At the GGA-PBEsol level, the (311) surface plane of fcc platinum (3.5 Å slab) shows a surface energy γ of 2.18 J/m2. Experimentally, Pt (Fm-3m) has a mean surface energy of 2.28 J/m² (solid at melting point).
According to r²SCAN, a (100) film of Zn2InAl2 (~10 Å thick, indexed on the ordered crystal's axes, outermost In replaced by Sn) (remark: doubtful) has a density of states within about 0.2 eV of the Fermi energy of 0.405 states/eV per atom.
According to MS0, the (110) surface plane of tetragonal In2SnS [I-42d] (8.8 Å slab) has an electron affinity (EA) of 3.83 eV.
According to r²SCAN, a neutral N vacancy (site 1 of 2) in rhombohedral Sc2N [R-3m] (supercell of 24 atoms) has a density of states within about 0.4 eV of the Fermi energy of 0.867 states/eV per atom.
At the HSE level, tetragonal AgBiF4 [P4/mmm] shows a computed minimum direct band gap of 4.045 eV.
According to r²SCAN, RhPO5 [C2/c] has an a-axis lattice constant of 6.500 Å, a b-axis lattice constant of 8.070 Å and a c-axis lattice parameter of 6.960 Å.
At the r²SCAN level, monoclinic BaPbSrCaTe4 [P2/m] shows a volume per atom of 37.6 A^3/atom.
At the PET-MAD-S 1.6 (machine-learned potential) level, triclinic B5P2AsBi2 [P1] shows an E_form of 0.21 eV per atom.
According to vdW-DF-cx, the (10-10) surface plane of hexagonal La2Cu3Si [P63/mmc] (14.3 Å slab) has a WF of 1.70 eV.
According to DSH, orthorhombic magnesium aluminate [Cmcm] has a computed widest band gap in the vicinity of the Fermi level of 9.033 eV and a computed occupied-unoccupied gap of 9.033 eV.
According to HSE, tetragonal TaPt9Ga2 [P4/mmm] has a density of states within about 0.4 eV of the Fermi energy of 0.334 states/eV per atom.
According to r2SCAN+D3(BJ), a sheet of Ti2VSn2S10 [C2/m] (2 layers) has a computed bandgap energy of 0.23 eV.
At the r²SCAN level, HfV2P [Cmcm] shows a density of states within about 0.2 eV of the Fermi energy of 0.451 states/eV per atom.
At the r2SCAN+SOC level, a neutral Ge-on-Sn antisite (next to 2 C) in Sn2Si6C5Ge3 [Pm] (32-atom cell) shows a density of states within about 0.4 eV of the Fermi energy of 0.150 states/eV per atom.
According to AM05, rhombohedral ScIn2CrO6 [R3] has an E_form of -2.20 eV per atom.
According to HSE, Cl substituting for Se (next to 1 Ca and 5 La) in CaLa4Se5 [I4/m] (1 in 15) has a substitution energy E_sub of 1.12 eV.
At the HSE level, a neutral Cl vacancy in CsCrVCl6 [P312] (27-atom cell) shows a computed occupied-unoccupied gap of 1.614 eV, a net spin magnetic moment per cell of 19 μ_B and a maximum site-projected spin moment of 3.570 μ_B.
According to HISS+SOC, a Sb dopant on a Si site (next to 3 Ru, 4 Sc and 2 Ti) in monoclinic Sc2TiRu3Si3 [Cm] (site fraction 1/9) has a density of states within about 0.4 eV of the Fermi energy of 0.246 states/eV per atom.
According to HSE, the (100) surface plane of tetragonal ZrMnGe [I4/mmm] (11.3 Å slab) (remark: doubtful: it includes the strain energy of another functional's geometry) has a surface energy γ of 1.96 J/m2.
At the PET-MAD-S 1.6 (machine-learned potential) level, a neutral P vacancy (site 3 of 3) in rhombohedral Ga3AlNP3 [R3m] (relative to the pure elements, supercell of 32 atoms) shows a formation enthalpy of 3.14 eV.
According to SevenNet-0 (machine-learned potential), orthorhombic NiO2F [C2221] has a volume per atom of 11.2 A^3/atom.
At the r²SCAN level, the (001) surface plane of tetragonal nickel germanide [P4/nmm] (14.4 Å slab) shows a mean nearest-neighbour distance of 2.346 Å, a film thickness measured between the outermost atomic centers of 12.80 Å and a closest atom–atom distance of 2.313 Å.
At the HSEsol+SOC level, orthorhombic Y8C2Bi3Sb [Amm2] (remark: doubtful: it includes the strain energy of another functional's geometry) shows a mixing enthalpy with respect to I4/mmm Y4CSb2 and I4/mmm Y4CBi2 of 0.498 meV/atom.
At the vdW-DF-cx level, In substituting for Sn in a sheet of SnPt2Se6 (1 in 4) (remark: doubtful) shows a net spin magnetic moment per cell of 0.469 μ_B and a maximum site-projected spin moment of 0.052 μ_B.